Calculated properties

bare α-Al2O3(0001), Cl atom (bonded to Al of the surface) of reacted SiCl4 (split into Cl3Si (on Al and O) and Cl (on Al)), coverage 0.73 per nm² by r²SCAN ΔSCF on r²SCAN+rVV10 geometries (remark: its lab check passed, but had no case like this; other products may be lower) => E$_{B}$(Cl 2p3/2) (adsorbate-free surface E$_{vac}$ = 0, calibrated to one experimental line) 202.86 eV
wurtzite beryllium oxide, Y-for-Be substitution (YBe) by hybrid DFT (HSE06) (remark: the host's gap may be too narrow; this method missed its lab check) => (0/-) charge transition level above the VBM 8.23 eV, (0/-) charge transition level below the CBM 1.34 eV, (-/2-) charge transition level above the VBM 8.54 eV, (-/2-) charge transition level below the CBM 1.02 eV, (2-/3-) charge transition level above the VBM 8.78 eV, (2-/3-) charge transition level below the CBM 0.79 eV
near-interface regular Si-Si bond in SiO$_{2}$ on Si(001), 0.2 Å into the amorphous SiO2 from interface 2, total charge +1, reaction: Si-H-Si → Si-Si + H on a nearby anion by HISS (remark: one path at one site in one model; not checked against measurements) => forward activation energy 1.80 eV
gas-phase reaction Al(OEt)3 → Al(OEt)2 + OEt by r²SCAN-D4//PBE0-D3(BJ) (remark: not checked against measurements) => ΔH$_{diss}$(298 K) of the bond 445.7 kJ/mol
isolated Cu⁰–Sn⁰ atom pair, lowest electronic state found, relative to the separated-atom limit by scalar-relativistic PBE0 (remark: not checked against measurements) => interatomic potential at 0.7 Å 666.8 eV, interatomic potential at 0.8 Å 409.1 eV, interatomic potential at 0.9 Å 257.8 eV, interatomic potential at 1 Å 162.2 eV, interatomic potential at 1.1 Å 100.4 eV, interatomic potential at 1.2 Å 62.34 eV
Cl on O's site in amorphous In-Ga-Zn oxide (In:Ga:Zn = 1:3:2), at an O site originally bonded to Ga at 1.85 Å, In at 2.06 Å, In at 2.12 Å, Zn at 2.47 Å by DFT (r2SCAN) (remark: a learned potential made the glass; not checked against measurements; one site in one model) => reaction energy E$_{r}$ for occupying the vacant O site from ½Cl$_{2}$ (charge state going from 0 to +1, electron chemical potential at the CBM, negative if downhill) -1.23 eV, reaction energy E$_{r}$ for occupying the vacant O site from ½Cl$_{2}$ (charge state going from +2 to +1, electron chemical potential at the CBM, negative if downhill) -1.75 eV
bare α-quartz SiO2(0001), closed by siloxane bridges, band of the umbrella of CH3 bonded to C (mixed with the wag of CH2 bonded to C and N; 4 modes per cell) at the reacting site after the step Hf(NEtMe)4 → Hf(NEtMe)3* + NEtMe*, 1.4 nm² cell by r²SCAN+rVV10 (remark: such values missed their lab check in r2SCAN+rVV10; the product may have lower forms) => harmonic freq. (intensity-weighted avg.) 1385 cm^-1
amorphous InGaZnO4, O atom (bonded to 1 In, 1 Ga and 2 Zn; 3.34 Å from the defect) at an O vacancy (charge +2; the missing O was bonded to 1 Ga and 2 Zn; nearest metals Zn at 2.3 Å, Zn at 3.0 Å, Ga at 3.4 Å, Zn at 3.5 Å and Ga at 3.6 Å) by LAK on r²SCAN geometries (remark: such values missed their lab check; a learned potential made the glass; includes a lasting rearrangement of the glass) => oxygen-17 quadrupolar coupling C_Q -2.27 MHz
isolated As⁰–Tc⁰ atom pair, lowest electronic state found, relative to the separated-atom limit by scalar-relativistic Hartree-Fock (remark: not checked against measurements) => interatomic potential at 1.3 Å 46.84 eV, interatomic potential at 1.4 Å 30.38 eV, interatomic potential at 1.5 Å 19.75 eV, interatomic potential at 1.6 Å 12.70 eV, interatomic potential at 1.8 Å 5.133 eV, interatomic potential at 2 Å 1.778 eV
polar o-phase (Pca21) ZrO$_{2}$ (010) film with 6 layers of metal ions and vacuum on both sides, polar axis along c, 4 H$_{2}$O adsorbed on each surface per 27 Å² cell by PBEsol on r²SCAN+rVV10 geometries (remark: the same calculation in r2SCAN+rVV10 missed its lab check) => surface formation energy (mean of both faces, relative to the crystal and free H2O at 0 K) -1.0 J/m^2, reaction energy per H$_{2}$O taken up by the bare film (negative if exothermic) -1.133 eV
In-Ga-Zn oxide (amorphous, 1:1:4 metal atomic ratio), O atom (bonded to 1 In and 3 Zn; 2.87 Å from the defect) at interstitial H (charge -1; as a hydroxyl; nearest metals In at 2.5 Å, Zn at 2.7 Å, Zn at 2.7 Å, Zn at 2.7 Å and Zn at 2.7 Å) by DFT (r2SCAN) (remark: not checked against measurements; a learned potential made the glass; metals trap two of the electrons, and in HSE06 such forms are almost never as stable as charge +1; includes a lasting rearrangement of the glass; without the cell's charged background, about 0.2 eV higher per unit of positive charge; with the core hole its sign may differ) => initial-state O 1s core-level binding energy shift relative to the O average in the defect-free film -0.31 eV, ΔE$_{B}$(O 1s, initial state) with respect to the same site in the defect-free cell -0.18 eV
gaseous MoCl4(NMe2)⁺, singlet, cation of: tetrachloro(dimethylamido)molybdenum by ωB97X-D3(BJ) => ZPE correction 2.412 eV
6-atom Au cluster on clean Si(100), p(2×2) asymmetric-dimer reconstruction, lowest-lying isomer found, unreacted with the support by r²SCAN+rVV10 (remark: this method missed its lab check; may include a change of the surface itself; a larger cell may hold a lower, longer shape; rests on an intact structure that is metastable against reacting with the surface) => cluster binding energy per atom vs. separated adatoms on the surface (positive = bound) 0.12 eV, energy to remove one atom from the cluster as an isolated adatom 0.33 eV
Al adatom on the Al/Li-terminated L1_2 Al$_{3}$Li(111) surface, topmost atoms moved to the most favorable positions found, as-cut periodicity retained by RPBE + transition-state theory with r²SCAN vibrations (remark: the same calculation in r2SCAN missed its lab check on pure metals' adatoms; its lowest form is Al on Li's site plus Li adatom; this form of the face wouldn't be stable in equilibrium) => log10 D$_{defect}$ (cm²/s) at 300 °C, ⊥ [10$\bar{1}$] -9.6, lg(δD) for surface mass transport, δD in cm³/s, T = 100 °C, across [10$\bar{1}$], stoichiometric crystal -26.6, lg(δD) for surface mass transport, δD in cm³/s, T = 300 °C, across [10$\bar{1}$], stoichiometric crystal -20.6, lg(δD) for surface mass transport, δD in cm³/s, T = 400 °C, across [10$\bar{1}$], stoichiometric crystal -18.9
(0001) slab in vacuum with 10 cation layers cleaved from bulk wurtzite GaN (space group P6_3mc), 2 by 2 cell, the positive face taking up 3 F⁻ and the negative face the same number of H⁺ for every 35 Å² by r²SCAN+rVV10 (remark: not checked against measurements) => bulk-normalized polar displacement at the slab center (component along the bulk polarization) 101 %, in-plane cation–anion polar displacement magnitude δ$_{∥}$ at the film center 0.000 Å, polar displacement of cations relative to anions at the film center, toward the positive surface 0.647 Å
am-Ga$_{2}$O$_{3}$, O atom (bonded to 3 Ga; 3.50 Å from the defect) at interstitial H (charge +1; as a hydroxyl; nearest metals Ga at 2.4 Å, Ga at 2.4 Å, Ga at 2.7 Å, Ga at 2.7 Å and Ga at 2.7 Å) by LAK on r²SCAN geometries (remark: such values missed their lab check; a learned potential made the glass) => oxygen-17 quadrupolar coupling C_Q 5.55 MHz
AbC AbC-stacked parallel PtSe$_{2}$-on-ZrS$_{2}$ heterobilayer, site order bottom to top, uppercase = anion, coherently strained layers by rev-vdW-DF2 (remark: not checked against measurements) => potential step ΔV (upper minus lower vacuum) 28.2 mV, rigid-layer shear (C) mode frequency 20.6 cm^-1, interlayer breathing frequency ω$_{LB}$ in the rigid-layer model 33.9 cm^-1
Cu(100), with half a layer of Cl in fourfold hollows (c(2×2)), reaction SiMe3(NMe2) → C5H14NSi* + H* (by C-H scission, on the surface's metal atoms; SiMe3(NMe2) = (dimethylamino)trimethylsilane), cell footprint 1.01 nm² by r²SCAN+rVV10 (remark: not checked against measurements) => reaction energy from the separated reactants to the adsorbed products 0.21 eV
β-silicon nitride [P6$_{3}$/m], P–P complex (PSi–PSi), charge +1, spin 1/2, about C1 symmetry, nucleus: Si with 4 N at 1.73 to 1.76 Å, 2.94 Å from the atom with the most spin by r²SCAN on HSE06 geometries (remark: this charge is never the stable one) => net unpaired spin inside the atomic Voronoi polyhedron 0.004 electrons
reaction 2 Mo3Si(s) + SiH2I2(g) → Mo5Si3(s) + MoI2(s) + H2(g) by r²SCAN+rVV10//rev-vdW-DF2 (remark: not checked against measurements) => electronic energy change of the reaction, ΔE -1.36 eV, reaction free energy ΔG(T = 200 °C, p$_{i}$ = 1 bar for each gas) -1.03 eV, reaction free energy ΔG(T = 300 °C, p$_{i}$ = 1 bar for each gas) -0.96 eV, reaction free energy ΔG(T = 400 °C, p$_{i}$ = 1 bar for each gas) -0.90 eV
splitting of surface-bound MoO$_{2}$(acac) into MoO$_{2}$* and acac* at Mo(111), acac: acetylacetonate by r²SCAN+rVV10//rev-vdW-DF2 (remark: the same calculation in rev-vdW-DF2 missed its lab check; an earlier saddle may be higher; no saddle, and the path may rise further) => top of the proposed energy profile, referenced to the adsorbed reactant 0.65 eV
hcp cobalt [P6$_{3}$/mmc], substitutional Cu (CuCo) by DFT-PBEsol (remark: the same calculation in RPBE missed its lab check) => minimum principal component of the elastic dipole tensor (positive = expansive) 1.3 eV, intermediate principal elastic dipole component (sign convention: positive = expansive) 1.3 eV, highest principal component of the elastic dipole tensor, P$_{max}$ (positive for expansion of the host) 1.4 eV
amorphous In-Zn oxide (In:Zn = 5:1), In atom (bonded to 5 O; to 6 O without the defect; 2.59 Å from the defect) at an O vacancy (charge +2; the missing O was bonded to 4 In and 1 Zn; nearest metals Zn at 2.2 Å, In at 2.5 Å, In at 2.6 Å, In at 2.7 Å and In at 2.8 Å) by DFT (r2SCAN) (remark: not checked against measurements; a learned potential made the glass; without the cell's charged background, about 0.2 eV higher per unit of positive charge; with the core hole its sign may differ) => initial-state In 1s core-level binding energy shift relative to the In average in the defect-free film 0.19 eV, ΔE$_{B}$(In 1s, initial state) with respect to the same site in the defect-free cell 0.36 eV
the gas-phase reaction cyclo[CH(CH2CH3)CH2CH2CH2CH2CH2] → cyclo[CH(CH2)CH2CH2CH2CH2CH2] + CH3 by a collision-limit estimate on r²SCAN-D4//PBE0-D3(BJ) with Lindemann falloff (remark: not checked against measurements) => upper-limit log10 k (k in s⁻¹) at 300 °C with 100 Pa of N$_{2}$ as bath gas -11.4
pristine W(110), Cl atom (bonded to Si, and to W of the surface; one of 3 alike) of intact adsorbed SiHCl3, θ = 0.88 nm⁻² by r²SCAN on r²SCAN+rVV10 geometries (remark: at best metastable, as a reacted form is lower) => initial-state Bader charge of Cl (no core hole) -0.77 e, final-state Bader charge of Cl, including the core-hole charge -0.17 e, number of electrons gained by the adsorbate on core-hole formation from Bader analysis, which overestimates the charge transfer 0.53, spread of initial-state Cl 2p3/2 binding-energy shifts over like sites (maximum minus minimum) 0.07 eV
aqueous cleavage of the Si-Si bond of Si(OSiH3)2(SiH3)-SiH3 (a cluster model of silicon under its native oxide) by HF, microsolvated by 3 extra waters, 1 mol/L etchant, associative route by B3LYP-D4/C-PCM (remark: this method missed its lab check) => Gibbs free energy at 25 °C of the upper point relative to the lower point (points taken from the ωB97M-V barrier) 105.9 kJ/mol
reaction SOI$_{2}$(g) → SOI(g) + I(g) by B2GP-PLYP-D3(BJ)//ωB97X-D3(BJ) (remark: not checked against measurements) => bond dissociation energy at 0 K 1.05 eV
reaction Si2* → 2 Si* on Ru/Si-terminated CsCl-type RuSi(110) by RPBE//rev-vdW-DF2 (remark: not checked against measurements) => reaction energy for separately adsorbed reactants and products 0.37 eV
bare Ru(0001) surface, reaction [C2H3O2]* + Ru(tmm)(CO)3 → [C2H3O2]Ru(tmm)(CO)2* + CO (Ru(tmm)(CO)3 = tricarbonyl(trimethylenemethane)ruthenium) at a full inhibitor layer of acetic acid (bound by AcOH → C2H3O2* + ½ H2; 7.6 per nm²), at a gas pressure of 10 Pa, in a 1.57 nm² simulation cell by transition-state theory on rev-vdW-DF2//r²SCAN+rVV10 (remark: not checked against measurements; an unconfirmed saddle; with estimated vibrations) => Arrhenius activation energy of the reaction from the adsorbed state at 250 °C 2.26 eV, log10[k(250 °C)/s⁻¹] for the adsorbed precursor state reacting -9.3, log10 k$_{r}$ (reverse reaction, k$_{r}$ in s⁻¹) at 250 °C 7.2, log10 of the reactive uptake coefficient at 250 °C -25.0
monoclinic HfO2 [P21/c], interstitial Ru, net spin 0 μB at charge 0 and 1 μB at charge -1, in a metastable form at charge 0 by DFT (r2SCAN) (remark: a lower electronic state was found; one charge is never the lowest (negative U); from an extrapolated curve; such values missed their lab check) => reorganization energy in charge state -1, from the optimized geometry of charge state 0 1.45 eV, Huang–Rhys factor S for relaxation in charge state -1 from the geometry of charge state 0 53
otherwise clean Si(001)-2×1 in which one Sn atom sits in the nearest like top site that has no bond to the site, reaction Cl* + H* → HCl(g) (recombinative desorption) at the two atoms of one dimer (Si-Cl and Si-H), cell cross-section 2.36 nm² parallel to the surface by rev-vdW-DF2//r²SCAN+rVV10 (remark: r2SCAN+rVV10 missed its lab check on barriers; no saddle was found) => ΔE‡ 2.63 eV
aqueous half-reaction [RuOF3(OH)(H2O)] + 2 e⁻ ⇌ [RuF3(OH)3]²⁻ by ωB97M-V/SMD//B3LYP-D4 with 12 explicit outer waters (remark: the method's mean absolute error on like measurements is 0.19 V; a closed shell was kept, though an open one is lower) => standard electrode potential vs SHE 1.66 V